DFT results

o-hafnia (#29), (Y_Hf–H_i) defect complex; r2SCAN; metastable acceptor level (-1/0) above Ev 4.72 eV; metastable double acceptor level (-2/-1) above Ev 1.76 eV
baddeleyite (zirconium dioxide), (Cl_O–O_i) defect complex; r2SCAN; metastable double donor level (+1/+2) above Ev 0.07 eV
monoclinic ordered Hf0.5Zr0.5O2 (#7), (V_O–H_i) defect complex, atomically ordered alloy; r2SCAN; metastable triple donor level (+2/+3) above Ev 2.91 eV